DFT (PBE) run on ScCo₄Si (space group P6̄m2) finished: density of states within about 0.2 eV of the Fermi energy = 1.157 states/eV per atom, spin polarisation in the vicinity of the Fermi level = -59.79 %, largest local magnetic moment (spin contribution) = 1.410 Bohr magnetons
r2SCAN meta-GGA run on Cu3Al (space group Pmmn) finished: density of states within about 0.2 eV of the Fermi energy = 0.317 states/eV per atom
r2SCAN meta-GGA run on TiTaSi₂ (space group P4/mmm) finished: density of states within about 0.2 eV of the Fermi energy = 0.542 states/eV per atom, ⟨v_F⟩ = 4.576 10⁵ m/s, arithmetic mean of the Voigt and Reuss shear moduli = 56.00 GPa, E_VRH = 148.7 GPa, elastic stiffness coefficient c11 = 216.2 GPa, elastic stiffness coefficient c12 = 160.5 GPa
DFT-LDA run on CoTiO₂Br₂, isolated sheet finished: density of states within about 0.2 eV of the Fermi energy = 0.576 states/eV per atom, spin polarisation in the vicinity of the Fermi level = -89.79 %, largest local magnetic moment (spin contribution) = 2.388 Bohr magnetons
DFT (PBEsol) run on Zn₃SSeTe (space group P3m1) finished: density of states within about 0.2 eV of the Fermi energy = 0.225 states/eV per atom
DFT (PBE) run on CuZnSe₂ (space group R3m), ε_biax = -2% in the (0001) plane finished: density of states within about 0.2 eV of the Fermi energy = 0.501 states/eV per atom, ⟨v_F⟩ = 4.183 10⁵ m/s, strain energy E_s = 5.905 meV/atom, ⟨σ_∥⟩ (tension positive) = -2.159 GPa
DFT (PBE) run on SrNi₂As₂ (space group P4/nmm), same cell size and shape as SrPt₂As₂ finished: density of states within about 0.2 eV of the Fermi energy = 0.734 states/eV per atom
DFT (PBEsol) run on ordered CoSi₀.₅Ge₀.₅ (space group Pmc2₁), +1.6% uniaxial deformation along [100] finished: density of states within about 0.2 eV of the Fermi energy = 0.711 states/eV per atom
SCAN run on rhodium disulphide (RhS₂) (space group Pnnm) finished: density of states within about 0.2 eV of the Fermi energy = 0.729 states/eV per atom
DFT (PBEsol) run on Fe₅Pt₂Ni₃ (space group P4/mmm), biaxially strained by +1% in the (001) plane, cell otherwise fixed finished: density of states within about 0.2 eV of the Fermi energy = 0.757 states/eV per atom, spin polarisation in the vicinity of the Fermi level = -51.69 %, largest local magnetic moment (spin contribution) = 2.773 Bohr magnetons, ⟨σ_∥⟩ (tension positive) = 4.623 GPa
DFT (PBE) run on AuCuF2 (space group R3m), at 1.5 GPa (remark: doubtful) finished: density of states within about 0.2 eV of the Fermi energy = 0.743 states/eV per atom, spin polarisation in the vicinity of the Fermi level = -58.41 %
DFT (PBEsol) run on ReMoO₆ (space group P4/mmm), -1% uniaxial deformation along [100] finished: density of states within about 0.2 eV of the Fermi energy = 0.156 states/eV per atom, strain energy E_s = 2.664 meV/atom, uniaxial normal stress (compression negative) = -6.516 GPa
DFT (PBEsol) run on CsCl-type CaPd finished: density of states within about 0.2 eV of the Fermi energy = 0.387 states/eV per atom, arithmetic mean of the Voigt and Reuss shear moduli = 21.21 GPa, E_VRH = 57.20 GPa, elastic stiffness coefficient c11 = 79.28 GPa, elastic stiffness coefficient c12 = 54.78 GPa, elastic stiffness coefficient c44 = 30.63 GPa
DFT-LDA run on CsCl-type ruthenium monosilicide (space group Pm3̄m), sheared by +1.2% between the [001] and [110] axes (remark: doubtful) finished: density of states within about 0.2 eV of the Fermi energy = 0.130 states/eV per atom
DFT (PBE) run on ScTaO2 (space group Pnnm), +1% biaxial strain in the (100) plane finished: density of states within about 0.2 eV of the Fermi energy = 0.300 states/eV per atom
DFT (PBE) run on CsPb₄As₃ (space group P4/mmm), same cell size and shape as CsHg₄As₃ finished: density of states within about 0.2 eV of the Fermi energy = 0.624 states/eV per atom
DFT (PBEsol) run on Nb₄CP₃ (space group Pmmm), P = 15 GPa finished: density of states within about 0.2 eV of the Fermi energy = 0.522 states/eV per atom
r2SCAN meta-GGA run on VTi₃Si₄ (space group Pmmm), biaxially strained by +1% in the (001) plane, cell otherwise fixed finished: density of states within about 0.2 eV of the Fermi energy = 0.600 states/eV per atom, strain energy E_s = 2.554 meV/atom, ⟨σ_∥⟩ (tension positive) = 2.821 GPa
DFT (PBE) run on InSn (space group Cmme), ε_biax = -1.5% in the (100) plane finished: density of states within about 0.2 eV of the Fermi energy = 0.486 states/eV per atom, ⟨v_F⟩ = 10.05 10⁵ m/s, ⟨σ_∥⟩ (tension positive) = -0.392 GPa
DFT (PBE) run on ordered Hf₀.₇₅Zr₀.₂₅N (space group Cmmm), P = 3 GPa finished: density of states within about 0.2 eV of the Fermi energy = 0.322 states/eV per atom
DFT (PBE) run on TaRu₂Al (space group P4/mmm), sheared by +1.8% between the [100] and [001] axes finished: density of states within about 0.2 eV of the Fermi energy = 0.240 states/eV per atom, ⟨v_F⟩ = 4.502 10⁵ m/s, strain energy E_s = 1.633 meV/atom, shear component of the stress tensor = 1.950 GPa
SCAN run on WGeSi (space group Cmcm), +0.8% uniaxial strain along [100] (remark: doubtful) finished: density of states within about 0.2 eV of the Fermi energy = 0.090 states/eV per atom
SCAN run on CaIr2 (space group Fd-3m), on the lattice of SrIr2 finished: density of states within about 0.2 eV of the Fermi energy = 1.102 states/eV per atom
DFT-LDA run on NbMo2CrN4 (space group P-3m1) finished: density of states within about 0.2 eV of the Fermi energy = 0.430 states/eV per atom
DFT-LDA run on 1T-TiSe2 (space group P-3m1), at 2 GPa finished: density of states within about 0.2 eV of the Fermi energy = 0.328 states/eV per atom, ⟨v_F⟩ = 4.706 10⁵ m/s
TPSS run on RbCu₄S₃ (space group P4/mmm), sheared by +1.8% between the [110] and [001] axes finished: density of states within about 0.2 eV of the Fermi energy = 0.517 states/eV per atom
DFT-LDA run on iron dibromide (FeBr₂) (space group P4₂/mnm) (remark: not the ground state) finished: density of states within about 0.2 eV of the Fermi energy = 1.333 states/eV per atom, spin polarisation in the vicinity of the Fermi level = -99.87 %, largest local magnetic moment (spin contribution) = 3.429 Bohr magnetons; vs experiment: FeBr2 (CdI2 type, P-3m1): ordered moment = 4.4 μB (for Fe, extrapolated to 0 K)
r2SCAN meta-GGA run on HfNbN₂ (space group P6̄m2) finished: density of states within about 0.2 eV of the Fermi energy = 0.334 states/eV per atom
DFT (PBE) run on ordered In₀.₅Al₀.₅O (space group R3̄m) finished: density of states within about 0.2 eV of the Fermi energy = 0.116 states/eV per atom
revPBE+D3(BJ) run on ordered Sn₀.₅Ge₀.₂₅Si₀.₂₅ (space group Pmm2) finished: density of states within about 0.2 eV of the Fermi energy = 0.050 states/eV per atom
rev-vdW-DF2 run on Ge₂Ti₂Te₅ (space group P3̄m1), +1% uniaxial deformation along [112̄0] finished: density of states within about 0.2 eV of the Fermi energy = 0.759 states/eV per atom, strain energy E_s = 0.461 meV/atom, uniaxial normal stress (compression negative) = 0.562 GPa
DFT (PBEsol) run on tetragonal BaFe2As2 (space group I4/mmm), +3% biaxial strain in the (001) plane finished: density of states within about 0.2 eV of the Fermi energy = 0.506 states/eV per atom, strain energy E_s = 13.53 meV/atom, ⟨σ_∥⟩ (tension positive) = 3.967 GPa